First-principles data

## Sc2CoAg (space group P4/mmm)
PET-OMat-S (machine-learned potential) results
remark: doubtful: it relaxed to a cell whose proportions differ from the given one's by over 8%; without LO-TO splitting
highest-frequency Γ mode without LO–TO splitting: 249 1/cm

## ZrNiCu4 (space group F-43m)
PET-OMat-S (machine-learned potential) results
lowest optical-branch frequency at the BZ center (negative for an imaginary mode): 83.70 1/cm

## BaZrN2O8 (space group P-3m1)
HLE16 results
remark: doubtful
electron effective mass: 1.02 m0

## CsSnH2Br (space group Cm)
GGA-PBEsol results
lowest optical-branch frequency at the BZ center (negative for an imaginary mode): 40.80 1/cm
average electronic part of the relative permittivity: 4.165
zero-frequency electronic refractive index (directional average): 2.041